{"compound": "Y2Sc6AlGaN10", "space_group": "P1", "method": "PBE", "remark": "doubtful: it includes the strain energy of another functional's geometry", "energy of mixing from YSc3AlN5 and YSc3GaN5 in the Cm structure [meV/atom]": 0.526}